With HSE06@PBE, we obtain for ordered Hf0.5Zr0.5Cl4 [P-1, #2] a calculated smallest direct gap of 5.268 eV. With MACE-MPA-0 (machine-learned potential), we obtain for double perovskite LiSr2ReO6 [Fm-3m] a longitudinal speed of sound in a polycrystal of 5.046 km/s, a transverse speed of sound in a polycrystal of 2.786 km/s and an elastic Debye temperature of 398.3 K. With r²SCAN, we obtain for willemite-II Si3N4 an energy relative to the P63/m structure of 99.57 meV/atom. With r²SCAN+D3(BJ), we obtain for ordered Ge0.2Si0.8C [I-4m2, #119] (+1.2% uniaxial strain along [110]) (remark: doubtful) a mean electron mass of 0.30 m_e.